compound, space group, system, functional, remark, result
Sn3GaSc2, "I4_1/amd, no. 141", "(001)-oriented surface, 15.1 Å thin film", PET-MAD-S 1.6 (machine-learned potential), -, specific surface energy 0.98 J/m^2
ZrSrTeO6, "P312, no. 149", "neutral Zr self-interstitial (Zr_i), periodic cell with 27 atoms", TASK, -, theoretical max. energy gap near E_F 3.082 eV; theoretical energy gap between occupied and unoccupied states 3.082 eV
ordered Ta0.5Nb0.5As2, "P1, no. 1", -, PBEsol, -, Voigt–Reuss–Hill shear modulus 101.2 GPa; polycrystalline Young's modulus (Hill) 245.5 GPa; VRH Poisson's ratio 0.213; longitudinal wave velocity of the polycrystalline aggregate 5.558 km/s; v_t (polycrystal) 3.357 km/s; Debye characteristic temperature from elastic data 424.2 K
Nb2Sb12Te21, "R-3, no. 148", far configuration, PBEsol+DMFT, -, long-time d-shell moment in the paramagnet (maximum over sites) 1.765 μB; highest instantaneous on-site magnetic moment of the d electrons 2.349 μB
W2C, P-31m, "Au substituting for W, 1 in 18", r2SCAN+SOC, -, substitution energy E_sub 2.55 eV
Sc5Al3N8, P2/m, "Hg substituting for Al (site 1 of 2), 1 in 6", r2SCAN+rVV10, "doubtful: the moment doesn't fit the electron count, so bands are partly filled on this k-mesh", total magnetization of the cell 0.875 μB; largest atomic spin magnetic moment 0.177 μB
Cu8Ag, "R-3, no. 148", "(0001)-oriented surface, 12.5 Å thin film", r2SCAN, doubtful, electronic density of states near the Fermi level (within about 0.2 eV) 0.334 states/eV per atom
β1-trinickel silicide, -, "Pb-for-Si substitution (Pb_Si), on 1 of 8 sublattice sites", rev-vdW-DF2, doubtful: it includes the strain energy of another functional's geometry, substitution energy E_sub 2.82 eV